CoCu4 in C2/m, (100) surface, 14.6 Å film
functional: SevenNet-0 (machine-learned potential)
surface energy: 1.50 J/m²

rock salt rubidium fluoride in Fm-3m, (001) surface, film thickness 11.5 Å
functional: AM05
surface energy: 0.18 J/m²

rhombohedral Pb2SSe in R-3m, (11-20) surface, film thickness 4.3 Å
functional: PET-OMAD-S (machine-learned potential)
surface energy: 0.26 J/m²

tetragonal InGaAl2N4 in I-4, (100) surface, film thickness 6.8 Å
functional: DFT-LDA
surface energy: 2.83 J/m²

tetragonal ZrTi4N5 in I4/mmm, (110) surface, film thickness 4.3 Å
functional: DFT-LDA
surface energy: 1.70 J/m²

monoclinic AlCu in C2/m, (100) surface, film thickness 3.8 Å
functional: r2SCAN+D3(BJ)
remark: doubtful: it includes the strain energy of another functional's geometry
surface energy: 1.71 J/m²

orthorhombic Ru2PAs in Pmn21, (010) surface, film thickness 5.6 Å
functional: WC
remark: doubtful: it includes the strain energy of another functional's geometry
surface energy: 2.10 J/m²

MgPb in C2/m, (100) surface, 11.0 Å film
functional: vdW-DF2
remark: doubtful: it includes the strain energy of another functional's geometry
surface energy: 0.27 J/m²

tetragonal LiSc in P4/nmm, (100) surface, film thickness 6.4 Å
functional: BLYP
remark: doubtful: it includes the strain energy of another functional's geometry
surface energy: 0.70 J/m²

D0a TaNi3, (001) surface, film thickness 9.1 Å
functional: GGA-PBE
surface energy: 2.54 J/m²

ZrTiN in Cmmm, (100) surface, 3.5 Å film
functional: GGA-PBEsol
surface energy: 2.21 J/m²

B2 ScCu, (110) surface, film thickness 9.2 Å
functional: revPBE
remark: doubtful: it includes the strain energy of another functional's geometry
surface energy: 1.17 J/m²

tetragonal CdZnTe2 in I-42d, (110) surface, film thickness 11.1 Å
functional: GGA-PBEsol
surface energy: 0.31 J/m²

β-Li2SO4 in P21/c, (001) surface, 7.9 Å film
functional: GGA-PBEsol
surface energy: 0.26 J/m²

Ga2AlP2As in P3m1, (11-20) surface, 3.9 Å film
functional: PET-MAD-S 1.6 (machine-learned potential)
surface energy: 0.69 J/m²

monoclinic IrCoSi2 in P21, (001) surface, film thickness 9.2 Å
functional: DFT-LDA
remark: doubtful: it includes the strain energy of another functional's geometry
surface energy: 2.12 J/m²